{"compound": "3C-silicon carbide", "system": "platinum substitutional on carbon", "method": "HSE06", "remark": "spin-orbit coupling matters here, and is left out; less sure for a partly filled d or f shell; a charge may not be stable", "(+1/+2) double donor level above the valence band [eV]": 1.82, "(+1/+2) double donor level below the conduction band [eV]": 0.40, "(0/+1) donor level above the valence band [eV]": 2.02, "donor ionization energy (0/+1) [eV]": 0.21}
{"compound": "tantalum substituting for molybdenum next to one hydrogen adatom in free-standing monolayer 2H-MoS2", "method": "r2SCAN+rVV10 + spin-orbit coupling", "remark": "the same atoms are lower as another defect; such values missed their lab check", "acceptor ionization energy (-1/0) [eV]": 1.93, "(-1/0) acceptor level below the conduction band [eV]": -0.20, "ε(0/-1) − E_vac [eV]": -4.20}
{"compound": "alpha-silicon nitride", "system": "arsenic substitutional on silicon, Wyckoff position 6c, coordinated by 4 N at an average distance of 1.74 Å", "method": "r2SCAN with HSE06 band edges", "remark": "the host's gap may be too narrow; this method missed its lab check", "(-1/+1) transition level above the valence band [eV]": 3.42, "(-1/+1) transition level below the conduction band [eV]": 2.72}
{"compound": "IGZO (InGaZnO4)", "space_group": "P2/m", "system": "complex of a lithium substitutional on zinc and a tin substitutional on indium, ordered cation distribution, stable (not metastable) configuration for each charge state", "method": "DD-r2SCAN", "remark": "the pair may not be bound; not checked against measurements", "(+1/+2) double donor level above the valence band [eV]": 0.75, "pressure coefficient of the (+2/+1) charge transition level with respect to the valence band edge [meV/GPa]": -27, "∂(E_CBM − ε(+2/+1))/∂P [meV/GPa]": 50}